{"compound": "ordered TlI0.5Cl0.5", "space_group": "#38", "system": "+1% equibiaxial strain in (001), other strain components zero", "method": "rVV10", "energy relative to the unstrained cell [meV/atom]": 1.098, "mean in-plane stress, positive in tension [GPa]": 0.482}
{"compound": "Ga3InP3Sb", "space_group": "#156", "system": "under biaxial strain of -0.8% in the (11-20) plane", "method": "r2SCAN+D3(BJ)-ATM+SOC", "energy relative to the unstrained cell [meV/atom]": 1.432, "mean in-plane stress, positive in tension [GPa]": -1.230}
{"compound": "ordered Sn0.25Ge0.75S", "space_group": "#6", "system": "under biaxial strain of +2.4% in the (001) plane", "method": "r2SCAN+rVV10", "energy relative to the unstrained cell [meV/atom]": 6.856, "mean in-plane stress, positive in tension [GPa]": 1.968}
{"compound": "magnesium aluminate spinel", "system": "-4.5% uniaxial deformation along [111], cell otherwise fixed", "method": "rigid-ion Morse (force field)", "energy relative to the unstrained cell [meV/atom]": 22.98, "uniaxial stress, positive in tension [GPa]": -17.78}
{"compound": "15R-zinc sulfide", "space_group": "#160", "system": "+4.5% equibiaxial strain in (0001), other strain components zero", "method": "r2SCAN+D4", "energy relative to the unstrained cell [meV/atom]": 42.41, "mean in-plane stress, positive in tension [GPa]": 7.066}
{"compound": "HfTaPt10", "space_group": "C2/m", "system": "-3% biaxial strain in the (001) plane", "method": "HSE06 hybrid DFT", "remark": "doubtful", "energy relative to the unstrained cell [meV/atom]": 25.42}
{"compound": "Ga4In2NP4As", "space_group": "#1", "system": "+1% equibiaxial strain in (100), other strain components zero", "method": "PET-OMAD-S+D3(BJ) (machine-learned potential)", "energy relative to the unstrained cell [meV/atom]": 2.342, "mean in-plane stress, positive in tension [GPa]": 1.858}
{"compound": "TeS", "space_group": "#1", "system": "under biaxial strain of -3% in the (001) plane", "method": "optPBE-vdW", "energy relative to the unstrained cell [meV/atom]": 3.916, "mean in-plane stress, positive in tension [GPa]": -0.695}
{"compound": "CdI2-type silicon disulfide", "space_group": "#164", "system": "+1% uniaxial deformation along [11-20], cell otherwise fixed", "method": "PET-OMat-S+D3(BJ) (machine-learned potential)", "energy relative to the unstrained cell [meV/atom]": 1.001, "uniaxial stress, positive in tension [GPa]": 1.784}
{"compound": "HfCs2Br5I", "space_group": "#107", "system": "+2% uniaxial deformation along [110], cell otherwise fixed", "method": "DFT (PBEsol)", "energy relative to the unstrained cell [meV/atom]": 0.722, "uniaxial stress, positive in tension [GPa]": 0.313}
{"compound": "HgCaCl2", "space_group": "#166", "system": "shear strain of +1.12% between the [0001] and [11-20] directions", "method": "r2SCAN meta-GGA", "energy relative to the unstrained cell [meV/atom]": 0.026, "shear stress [GPa]": 0.022}
{"compound": "wurtzite aluminum nitride", "system": "+2% uniaxial deformation along [0001], cell otherwise fixed", "method": "DFT (PBEsol)", "energy relative to the unstrained cell [meV/atom]": 4.578, "uniaxial stress, positive in tension [GPa]": 7.134}